{"formula": "tetragonal TlSe", "case": "T = 300 K", "xc": "r²SCAN+rVV10", "phonon frequency at 50% of cumulative κ_lat (grain size 100 nm) [1/cm]": 34, "phonon frequency at 90% of cumulative κ_lat (grain size 100 nm) [1/cm]": 84}